DFT results

r2SCAN+U shifted to the HSE06 gap run on Zr11VO24 (space group Pmm2) finished: refractive index in the long-wavelength limit = 2.14, high-frequency dielectric constant = 4.56, real refractive index (589 nm) = 2.18, optical anisotropy Δn in the long-wavelength limit = 0.103, Δn at 589 nm = 0.111, Abbe number = 41
r2SCAN shifted to the HSE06 gap run on HP-CsB5O8 finished: refractive index in the long-wavelength limit = 1.59, high-frequency dielectric constant = 2.52, real refractive index (589 nm) = 1.60, optical anisotropy Δn in the long-wavelength limit = 0.036, Δn at 589 nm = 0.037, Abbe number = 88
r2SCAN shifted to the HSE06 gap run on SrCu2B2O6 (space group I-42m) finished: refractive index in the long-wavelength limit = 1.73, high-frequency dielectric constant = 3.00, real refractive index (589 nm) = 1.76, optical anisotropy Δn in the long-wavelength limit = 0.210, Δn at 589 nm = 0.241, Abbe number = 31
r2SCAN+U+rVV10 shifted to the HSE06 gap run on FeF4 (space group P21/c) finished: refractive index in the long-wavelength limit = 1.85, high-frequency dielectric constant = 3.43, real refractive index (589 nm) = 1.94, optical anisotropy Δn in the long-wavelength limit = 0.296, Δn at 589 nm = 0.333, Abbe number = 13
r2SCAN shifted to the HSE06 gap run on Be2CuSrF8 (space group C2/m) finished: refractive index in the long-wavelength limit = 1.39, high-frequency dielectric constant = 1.92, real refractive index (589 nm) = 1.39, optical anisotropy Δn in the long-wavelength limit = 0.020, Δn at 589 nm = 0.021, Abbe number = 120
r2SCAN+rVV10 shifted to the HSE06 gap run on Ta2Se9 (space group P-1) finished: refractive index in the long-wavelength limit = 3.09, high-frequency dielectric constant = 9.53, real refractive index (589 nm) = 3.66, optical anisotropy Δn in the long-wavelength limit = 0.572, Δn at 589 nm = 1.880, lowest photon energy with direct absorption coefficient α_dir ≥ 1 μm⁻¹ = 1.28 eV
r2SCAN+rVV10 shifted to the HSE06 gap run on C13H12O6 (space group P21) finished: refractive index in the long-wavelength limit = 1.68, high-frequency dielectric constant = 2.83, real refractive index (589 nm) = 1.71, optical anisotropy Δn in the long-wavelength limit = 0.185, Δn at 589 nm = 0.203, Abbe number = 36
r2SCAN+rVV10 shifted to the HSE06 gap run on Ga2KRbCl8 (space group R-3) finished: refractive index in the long-wavelength limit = 1.64, high-frequency dielectric constant = 2.71, real refractive index (589 nm) = 1.67, optical anisotropy Δn in the long-wavelength limit = 0.004, Δn at 589 nm = 0.005, Abbe number = 46
r2SCAN+rVV10 shifted to the HSE06 gap run on HgCs2GeTe4 (space group I-42m) finished: refractive index in the long-wavelength limit = 2.64, high-frequency dielectric constant = 6.99, real refractive index (589 nm) = 3.26, optical anisotropy Δn in the long-wavelength limit = 0.317, Δn at 589 nm = 0.460, lowest photon energy with direct absorption coefficient α_dir ≥ 1 μm⁻¹ = 1.80 eV
r2SCAN+U shifted to the HSE06 gap run on GaCoNiO4 (space group P4122) finished: refractive index in the long-wavelength limit = 2.16, high-frequency dielectric constant = 4.68, real refractive index (589 nm) = 2.25, optical anisotropy Δn in the long-wavelength limit = 0.001, Δn at 589 nm = 0.001, Abbe number = 18
r2SCAN shifted to the HSE06 gap run on beta′-MoO3 finished: refractive index in the long-wavelength limit = 2.37, high-frequency dielectric constant = 5.64, real refractive index (589 nm) = 2.51, optical anisotropy Δn in the long-wavelength limit = 0.172, Δn at 589 nm = 0.247, Abbe number = 13; vs observed: MoO3 (Pnma): refractive index 2.3, electronic permittivity 5.31
r2SCAN shifted to the HSE06 gap run on Al2SrGe2O8 (space group P-3) finished: refractive index in the long-wavelength limit = 1.60, high-frequency dielectric constant = 2.56, real refractive index (589 nm) = 1.61, optical anisotropy Δn in the long-wavelength limit = 0.006, Δn at 589 nm = 0.005, Abbe number = 61
r2SCAN shifted to the HSE06 gap run on CsRb2LaF6 (space group C2/m) finished: refractive index in the long-wavelength limit = 1.43, high-frequency dielectric constant = 2.05, real refractive index (589 nm) = 1.44, optical anisotropy Δn in the long-wavelength limit = 0.004, Δn at 589 nm = 0.004, Abbe number = 82
r2SCAN+U shifted to the HSE06 gap run on MnCaF4 (space group I4/mcm) finished: refractive index in the long-wavelength limit = 1.50, high-frequency dielectric constant = 2.25, real refractive index (589 nm) = 1.51, optical anisotropy Δn in the long-wavelength limit = 0.001, Δn at 589 nm = 0.001, Abbe number = 85
r2SCAN shifted to the HSE06 gap run on WGdO4Br (space group P-1) finished: refractive index in the long-wavelength limit = 1.95, high-frequency dielectric constant = 3.82, real refractive index (589 nm) = 2.00, optical anisotropy Δn in the long-wavelength limit = 0.114, Δn at 589 nm = 0.125, Abbe number = 32
r2SCAN+U+rVV10 shifted to the HSE06 gap run on Fe2CdTlCl8 (space group P1) finished: refractive index in the long-wavelength limit = 1.87, high-frequency dielectric constant = 3.48, real refractive index (589 nm) = 1.94, optical anisotropy Δn in the long-wavelength limit = 0.061, Δn at 589 nm = 0.075, lowest photon energy with direct absorption coefficient α_dir ≥ 1 μm⁻¹ = 2.67 eV